Computed values

According to r2SCAN, Co3FeMnNi3 in C2/m, monoclinic has a magnetic moment of 1.73 μB/atom.

At the HSE06 level, Cs2F5Mn in P4/mmm, tetragonal (remark: not the ground state; doubtful) shows a calculated widest gap near the Fermi level of 3.214 eV.

At the HSE06 level, a neutral Mo-on-Zr antisite in HfZrMoN3 in P63mc (48-atom cell, from the pure elements) (remark: doubtful: it includes the strain energy of another functional's geometry) shows a formation energy of 2.75 eV.

At the HISS+SOC level, the neutral Va_Se defect in S3SeSnTa in P3m1, trigonal (24-atom supercell) shows a density of states within about 0.4 eV of the Fermi level of 0.096 states/eV per atom.

At the SevenNet-l3i5 (machine-learned potential) level, the (010) surface of Zr3MoC2N2 in Cm (6.4 Å film) shows a surface energy of 2.19 J/m2.

Experimentally, Ga0.5In0.5As (alloy, F-43m) has a band gap of 0.72 eV (polycrystal, 300 K, direct, n = 5e16 to 2.5e18 cm-3, photoconductivity). At the HISS level, a (100) slab of As2GaIn in P-4m2, tetragonal (film 18.7 angstroms in thickness) shows a calculated band gap of 1.37 eV.

At the BEEF-vdW level, a (010) slab of CoHfSi3 in Cmmm, orthorhombic (film 10.2 angstroms in thickness) shows a density of states within about 0.2 eV of the Fermi level of 0.782 states/eV per atom.

At the HSE06 level, LiAl2In3S4Se4 in P-4 shows an energy of mixing from LiIn5S4Se4 and LiAl5S4Se4 in the P-42m structure of -9.985 meV/atom.

At the PBEsol level, As4Be4Ge3P2Sb2Si in P1, triclinic shows a formation energy of -0.09 eV/atom.

At the TM level, the neutral Va_P defect in BFKO4P in Cc, monoclinic (48-atom supercell) shows a net spin moment of the cell of 1.002 μB and a largest spin moment on one atom of 0.685 μB.

According to LDA, the Sb_Hg defect in Cd5HgSeTe5 in P3m1, trigonal (1 out of 4) (remark: doubtful: it includes the strain energy of another functional's geometry) has a substitution energy of 1.63 eV.

According to PBEsol, a (0001) slab of AuPt2 in P-3m1, trigonal (film 13.9 angstroms in thickness) has a density of states within about 0.2 eV of the Fermi level of 1.119 states/eV per atom.